We ran MACE-MPA-0 (machine-learned potential) on ordered Ge0.25Si0.75O2 (Immm) (at 4 GPa) (remark: without LO-TO splitting) and found that its top zone-centre optical mode is 914 cm⁻¹.